La2FeAlO6 [R-3], uniaxial strain ε = -3% along [0001]
functional: SevenNet-0 (machine-learned potential)
E(ε) − E(0): 7.945 meV/atom
axial stress under uniaxial loading (tensile positive): -7.214 GPa

Sn2SSe3 [P-3m1], +3% (0001) biaxial strain, out-of-plane dimension fixed
functional: PBE+D3(BJ)
E(ε) − E(0): 17.61 meV/atom
average in-plane stress (σxx + σyy)/2 (tensile > 0): 3.582 GPa

RuPdGe [P4/nmm], (001) biaxial strain, ε = +1.5%
functional: PET-OMat-S (machine-learned potential)
E(ε) − E(0): 2.901 meV/atom
average in-plane stress (σxx + σyy)/2 (tensile > 0): 1.901 GPa

SnGeSi2O8 [P1], (001) biaxial strain, ε = +1%
functional: rigid-ion Morse (force field)
E(ε) − E(0): 0.093 meV/atom
average in-plane stress (σxx + σyy)/2 (tensile > 0): 0.116 GPa

SnZnS2 [Pm], uniaxial strain ε = -1% along [100]
functional: rVV10
E(ε) − E(0): 0.157 meV/atom
axial stress under uniaxial loading (tensile positive): -0.202 GPa

Ru2SnSeS2 [Pc], (010) biaxial strain, ε = +1%
functional: GGA-PBE
E(ε) − E(0): 2.413 meV/atom
average in-plane stress (σxx + σyy)/2 (tensile > 0): 2.229 GPa

titanium nitride, (110) biaxial strain, ε = -1%
functional: MEAM (force field)
E(ε) − E(0): 3.523 meV/atom
average in-plane stress (σxx + σyy)/2 (tensile > 0): -6.014 GPa

Ga3AlAs4 [Pmm2], uniaxial strain ε = +1% along [100]
functional: PET-OMAD-S (machine-learned potential)
E(ε) − E(0): 0.619 meV/atom
axial stress under uniaxial loading (tensile positive): 0.912 GPa

BiSbSe3 [Cc], (100) biaxial strain, ε = +2%
functional: PET-OMAD-S (machine-learned potential)
remark: doubtful: it relaxed to a cell whose proportions differ from the given one's by over 8%
E(ε) − E(0): 3.116 meV/atom
average in-plane stress (σxx + σyy)/2 (tensile > 0): 0.803 GPa

Ag2Cu2Al [R3m], uniaxial strain ε = +3.6% along [0001]
functional: BLYP
E(ε) − E(0): 6.077 meV/atom
axial stress under uniaxial loading (tensile positive): 3.160 GPa

Mg2TiGeO6 [R3], (0001) biaxial strain, ε = -0.5%
functional: rigid-ion Morse (force field)
E(ε) − E(0): 0.713 meV/atom
average in-plane stress (σxx + σyy)/2 (tensile > 0): -2.219 GPa

hydrogen [I4/mmm], uniaxial strain ε = +2.4% along [001]
functional: rev-vdW-DF2
E(ε) − E(0): 0.007 meV/atom
axial stress under uniaxial loading (tensile positive): -0.021 GPa